DFT-LDA gives CaGaAlSe2S2 (P21) a mixing energy relative to CaGaAlS4 and CaGaAlSe4 in the Cmcm structure of 4.939 meV/atom and a hole conductivity effective mass (directional harmonic mean) of 1.133 m_e.